Computed values

MACE-MPA-0 (machine-learned potential) run on Sc₄RhLi₂Ga in No. 166 finished: bulk modulus B = 62 GPa
HSE06 run on Mo2Co3Pt2Ni in I-4m2 finished: density of electronic states g(E) within roughly 0.2 eV on either side of the Fermi level = 0.480 states/eV per atom, electron spin polarization in an energy window around E_F = 34.67 %, largest atomic spin magnetic moment = 1.945 Bohr magnetons